DFT results

- MgZrIrCo (F-43m), +1.5% biaxial strain in the (110) plane: r²SCAN lowest optical phonon at the zone centre (negative if imaginary) 166.1 cm⁻¹
- C40 tantalum digermanide, at 15 GPa: HSE06 lowest optical phonon at the zone centre (negative if imaginary) 75.13 cm⁻¹